First-principles data

2H-molybdenum(IV) telluride (P6_3/mmc, No. 194), Rh_{Mo} | DD-RSH-CAM | ZPL position for hole capture by a center of charge -1 0.64 eV
(2×1)-O phase on Mo(110), with half a monolayer of O in threefold hollow sites, one impact of a neutral 50 eV Ar atom, incidence at 75° to the normal, projectile path 1.74 Å from O raised 1.1 Å above the top and 1.92 Å from O raised 1.1 Å above the top, 0 K slab, depths from the highest atom of the host, negative above it | r2SCAN molecular dynamics (remark: one trajectory, not a mean) | increase in potential energy at t = 26 fs 0.03 eV | increase in potential energy at t = 30.2 fs 0.08 eV | increase in potential energy at t = 55.9 fs 2.56 eV | increase in potential energy at t = 75.1 fs 7.36 eV | increase in potential energy at t = 97 fs 5.84 eV | increase in potential energy at t = 125.5 fs 6.01 eV
Zr solute at the (11-23)[1-100] symmetrical tilt grain boundary in hcp Ru, 0.83 nm² per solute atom | DFT-r2SCAN (remark: not checked against measurements; the host has moments that may be an artifact) | E(solute at its most stable site on either fracture surface) − E(solute on a substitutional site in bulk Ru) -1.84 eV
TiTaN2 (I4_1/amd, No. 141), oxygen trapped by the tantalum vacancy, O with 1 Ti, 2 Ta, 3 N neighbours, one Ti relocated from its own site to a site of Ta | DFT-r2SCAN (remark: not checked against measurements; the real crystal is probably full of vacancies, unlike this ideal one; the lone vacancy reconstructs, with one Ti atom moved from its own site to a site of Ta) | ZPE-uncorrected E_bind(O_i–vacancy) with attraction taken as positive 0.80 eV | ZPE-corrected binding energy of interstitial oxygen to the vacancy (positive for attraction) 0.81 eV